First-principles data

When the elementary step CH2CHCHCH2O* + O* → CH2CHCHCHO* + OH* on Ru(0001) is calculated with optB88-vdW//rev-vdW-DF2 (remark: the same calculation in rev-vdW-DF2 missed its lab check), the energy barrier measured from the isolated adsorbed reactants is 1.73 eV.
We ran optB88-vdW//rev-vdW-DF2 on the elementary step MoF6* + B* → MoF5* + BF* on Mo(111) (remark: the same calculation in rev-vdW-DF2 missed its lab check; the path may rise further; only an estimate, as no saddle converged) and found that its energy barrier measured from the isolated adsorbed reactants is 0.42 eV.